Computed values

* amorphous Zr50Nb35Ti15 oxide: r2SCAN+rVV10 (remark: a learned potential made the glass) specific mass 5.03 g/cm3
* Zr-Al-O glass (cation ratio Zr:Al = 70:30): r2SCAN+rVV10 (remark: a learned potential made the glass; this method failed its lab check; its conductivities tend to be low) Allen-Feldman thermal conductivity at 600 K 1.26 W/(m K)
* arsenic-sulfur glass (23 at.% As and 77 at.% S): r2SCAN+rVV10 (remark: a learned potential made the glass; this method failed its lab check; its conductivities tend to be low) Allen-Feldman thermal conductivity at 600 K 0.172 W/(m K)
* ITZO glass (Sn:In:Zn = 74:15:11): r2SCAN+rVV10 (remark: a learned potential made the glass; this method failed its lab check; its conductivities tend to be low) κAF at 300 K 0.815 W/(m K), thermal diffusivity a (T = 300 K) 0.327 mm²/s
* gallium-tellurium glass (21 at.% Ga and 79 at.% Te): r2SCAN+rVV10 (remark: a learned potential made the glass; this method failed its lab check; its conductivities tend to be low) Allen-Feldman thermal conductivity at 600 K 0.125 W/(m K)
* amorphous Si94B6 oxide: r²SCAN (remark: a learned potential made the glass) static dielectric constant ε0 3.731
* Si-Ba-Mg-O glass (cation ratio Si:Ba:Mg = 59:28:13): r2SCAN+rVV10 (remark: a learned potential made the glass) high-frequency dielectric constant ε∞ 2.63, static dielectric constant ε0 8.65
* germanium-selenium-sulfur glass (20 at.% Ge, 26.4 at.% Se and 53.6 at.% S): a learned potential specific mass 2.846 g/cm3, number density (ρN) 32.605 atoms/nm³, MCN 2.406
* Y-doped HfO2 glass (21 cation % Y): r2SCAN with HSE06's shift (remark: a learned potential made the glass) calculated optical gap E_opt from Tauc extrapolation 5.468 eV, n at 633 nm 2.068
* La19.3Hf18.5O54.7N7.5 glass: r2SCAN+rVV10 (remark: a learned potential made the glass) gravimetric density 7.724 g/cm3, Young's modulus (Y) 110.460 GPa, mean cation coordination number 6.390, bond length (mean) 2.318 angstrom, E_form -3.479 eV/atom
* PTe3Se6 glass: r2SCAN+rVV10 (remark: a learned potential made the glass) isochoric specific heat capacity from harmonic phonons at 100 K 0.207 J g⁻¹ K⁻¹, isochoric specific heat capacity from harmonic phonons at 150 K 0.238 J g⁻¹ K⁻¹, isochoric specific heat capacity from harmonic phonons at 200 K 0.253 J g⁻¹ K⁻¹, isochoric specific heat capacity from harmonic phonons at 250 K 0.262 J g⁻¹ K⁻¹, isochoric specific heat capacity from harmonic phonons at 300 K 0.267 J g⁻¹ K⁻¹, isochoric specific heat capacity from harmonic phonons at 400 K 0.273 J g⁻¹ K⁻¹
* Si31.6Al10.5O15.6N42.2 glass: r2SCAN+rVV10 (remark: a learned potential made the glass; this method failed its lab check; its conductivities tend to be low) Allen-Feldman thermal conductivity at 100 K 0.503 W/(m K), Allen-Feldman thermal conductivity at 150 K 0.807 W/(m K), Allen-Feldman thermal conductivity at 200 K 1.04 W/(m K), Allen-Feldman thermal conductivity at 250 K 1.21 W/(m K), Allen-Feldman thermal conductivity at 400 K 1.51 W/(m K), Allen-Feldman thermal conductivity at 500 K 1.61 W/(m K)